DFT results

RPBE gives a nearest-neighbor H_i–Re_W pair in 2H-WSe2 (2H, measured lattice constants, charge state 0, point group C2v) a mean distance from H to 2 W neighbours (for the defect's H) of 1.833 Å.